Simulation summary

BaSrAu4 intermetallic (P6/mmm), (11-20) surface plane, 9.5 Å slab by TASK → average DOS within approximately ±0.2 eV of the Fermi level 0.216 states/eV per atom
(001)-oriented Nb2Ti3C2N3 surface (I4/mmm), 10.8 Å slab by HSE → average DOS within approximately ±0.2 eV of the Fermi level 0.295 states/eV per atom
calcium iridium germanide Ca3Ir2Ge4 (C2/m), (010) surface plane, 6.4 Å slab by vdW-DF3-opt2 → average DOS within approximately ±0.2 eV of the Fermi level 0.419 states/eV per atom
HfZr2TiN4 (P4mm) by GGA-PBEsol → average DOS within approximately ±0.2 eV of the Fermi level 0.357 states/eV per atom, Hill shear modulus 166.6 GPa, E_VRH 415.5 GPa, c11 485.2 GPa, c12 222.7 GPa, c13 113.3 GPa
ruthenium platinum phosphide RuPtP, (110)-oriented slab, ~8 Å thick, outermost Pt replaced by Ni by HISS+SOC → average DOS within approximately ±0.2 eV of the Fermi level 0.394 states/eV per atom
iridium palladium silicide Ir2PdSi2 (P4/mbm), (100) surface plane, 14.0 Å slab by HSE → average DOS within approximately ±0.2 eV of the Fermi level 0.320 states/eV per atom
magnesium rhodium tin germanide Mg4Rh2SnGe (P-6m2), (11-20) surface plane, 8.8 Å slab by HSE → average DOS within approximately ±0.2 eV of the Fermi level 0.289 states/eV per atom
scandium zirconium selenide ScZrSe, (101)-oriented slab, thickness ≈ 10 Å, indices referred to the ordered cell, Ga substituted for the outermost Sc by GGA-PBEsol → average DOS within approximately ±0.2 eV of the Fermi level 0.805 states/eV per atom
Nb5Sn intermetallic (Cmmm), (100) surface plane, 4.6 Å slab by HSE → average DOS within approximately ±0.2 eV of the Fermi level 0.547 states/eV per atom
RhCo (I41/amd) by GGA-PBEsol → average DOS within approximately ±0.2 eV of the Fermi level 1.626 states/eV per atom, average electron speed at the Fermi level 2.848 10⁵ m/s, degree of spin polarisation around EF -4.41 %, largest local magnetic moment (spin contribution) 1.444 μB
TiMn2Al (Fm-3m), (110) surface, 4.2 Å film by TM (remark: doubtful) → average DOS within approximately ±0.2 eV of the Fermi level 1.006 states/eV per atom, degree of spin polarisation around EF -49.75 %, largest local magnetic moment (spin contribution) 2.846 μB
Mg4In3Ga2 intermetallic (C2/m), (110) surface plane, 8.0 Å slab by HSE (remark: doubtful: the cells may differ in a second way, such as a distortion that only some of them made, so their differences needn't come from the stated change) → average DOS within approximately ±0.2 eV of the Fermi level 0.268 states/eV per atom